DFT results

| compound | space group | method | enthalpy of formation [eV/atom] |
|---|---|---|---|
| Ti$_2$Mg$_3$N$_4$ | P-3m1 | r2SCAN | -1.37 |
| Al$_3$In$_3$SiS$_8$ | C2 | r²SCAN+rVV10 | -0.91 |
| BiLiS$_2$ | I4$_1$/amd | r²SCAN+rVV10 | -0.86 |
| Tl$_2$TbCa | P4/mmm | r2SCAN | -0.50 |
| Hf4Ta12InSe7 | P4mm | r²SCAN+rVV10 | -0.60 |
| Ti$_7$ThRb$_{32}$O$_{32}$ | P1 | r²SCANh | -2.20 |
| Ca$_3$C$_{16}$Br$_2$ | R-3m | r²SCAN+rVV10 | -0.37 |
| Hf19C11P5S4 | P3m1 | r2SCAN | -1.27 |
| In$_3$AuAs$_2$Te$_2$ | P-4m2 | r2SCAN | -0.33 |
| MgMnTeO6 | P312 | r²SCAN+U | -1.88 |
| In$_5$CuSe$_4$S$_4$ | F-43m | r²SCAN+rVV10 | -0.67 |
| ThNa$_2$N$_2$ | P-3m1 | r²SCAN+rVV10 | -0.91 |